1. AgPSe (Pnma), -1.6% biaxial strain in the (001) plane: MACE-MPA-0 (machine-learned potential) energy relative to the unstrained cell 1.762 meV/atom, mean in-plane stress, positive in tension -0.776 GPa
2. GdCu2O4 (I41/a): HISS calculated band gap 0.00 eV
3. ordered Cd0.5Zn0.5Te (R3m), -3% biaxial strain in the (0001) plane, other dimensions held: GGA-PBEsol energy relative to the unstrained cell 20.03 meV/atom, mean in-plane stress, positive in tension -3.586 GPa
4. ruthenium nickel silicide Ru4NiSi5 (C2/m): GGA-PBEsol lattice constant a 12.15 Å, lattice constant b 4.109 Å, lattice constant c 5.036 Å, density 8.252 g/cm³, mean distance to the nearest neighbour 2.476 Å, β of the conventional cell 105.0 °
5. yttrium fluoride YF3 (Pmmn): mTASK (remark: doubtful) hole mass (harmonic mean over directions) 1.777 m_e
6. yttrium ruthenium zinc carbide Y2RuZnC (P4/mmm), +2% biaxial strain in the (100) plane: AM05 density of states within about 0.2 eV of the Fermi level 0.327 states/eV per atom
7. Ni3ZnAl2 intermetallic (P4/mmm): PET-OMat-S (machine-learned potential) lowest optical phonon at the zone centre (negative if imaginary) 134.6 cm⁻¹
8. CuPtNi2Al2 intermetallic (Amm2), +0.8% uniaxial strain along [001]: EAM (force field) energy relative to the unstrained cell 0.179 meV/atom, uniaxial stress, positive in tension 0.559 GPa
9. Zr3GeP (P1), Cm order with 38% unlike pairs: GGA-PBEsol volume 19.5 Å³ per atom
10. ordered Au3In0.5Al0.5 (P4/mmm): DFT-LDA density of states within about 0.2 eV of the Fermi level 0.333 states/eV per atom
11. Cs5AuO2S (P4/mmm): GGA-PBEsol shear modulus (Hill average) 8.05 GPa, Young's modulus (Hill average) 21.59 GPa, elastic constant C11 38.78 GPa, elastic constant C12 8.75 GPa, elastic constant C13 14.66 GPa
12. CsMg4PAs2 (P4/mmm): OFR2 energy of formation -0.73 eV per atom